## non-crystalline Ga-Zn oxide of metal composition Ga:Zn = 2:1, Zn atom (with a share of the trapped electrons; neighbours O at 1.96 and 2.08 Å; nearest metal Zn at 2.31 Å; 3.88 Å from the defect) at interstitial H (charge -1; as a hydroxyl; nearest metals Ga at 2.5 Å, Zn at 2.5 Å, Zn at 2.5 Å, Zn at 2.6 Å and Ga at 2.7 Å)
r2SCAN results
remark: a learned potential made the glass; metals trap two of the electrons; includes a lasting rearrangement of the glass
sphere-projected s population difference for the same atom (defective minus defect-free): 0.17